First-principles data

| formula | symmetry | system | method | volume [Å^3/atom] |
|---|---|---|---|---|
| ordered WSe0.25S1.75 | Cm, No. 8 | biaxially strained by -2% in the (100) plane | PET-OMat-S+D3(BJ) (machine-learned potential) | 17.4 |